First-principles data

InAgGeSe₄ [I4̄] | hybrid DFT (HSE06) | theoretical smallest direct gap 2.01 eV | theoretical band gap including spin-orbit coupling 1.92 eV; vs experiment: InAgGeSe4 (tetragonal): band gap 1.58 eV